{"formula": "Ti3Ni4Ga2", "sg": "R-3m", "xc": "DFT-r2SCAN", "E_f [eV/atom]": -0.43}